Computed values

| Formula | Space group | Theory | Remark | Highest zone-center phonon [cm⁻¹] |
|---|---|---|---|---|
| VSb4 | C2/c | PET-OMat-S (machine-learned potential) | without LO-TO splitting | 242 |
| ordered CdSe₀.₆₂₅Te₀.₃₇₅ | P3m1 | DFT-PBEsol | without LO-TO splitting | 190 |
| Tl₂HSCl | P4mm | DFT-r2SCAN | without LO-TO splitting | 2648 |
| CuGeAsTe | R3m | SevenNet-0 (machine-learned potential) | without LO-TO splitting | 205 |